With rev-vdW-DF2, we obtain for a neutral Ge vacancy (next to 4 Pt) in Ti3Pt2NiGe3 (space group P3m1) (36-atom cell, from the pure elements) (remark: doubtful: it includes the strain energy of another functional's geometry) a ΔE$_{f}$ of 3.8 eV.

Calculations on a neutral vacant magnesium site in SrMg$_{2}$Pd (space group Cmcm) (32-atom cell, from the pure elements) with PBEsol yield a ΔE$_{f}$ of 1.3 eV.